Simulation summary

formula, space group, functional, calculated bandgap energy [eV]
trigonal Ag1 As2 La1 Zn1, "P3m1, trigonal", an optimally tuned hybrid with spin-orbit coupling, 0.60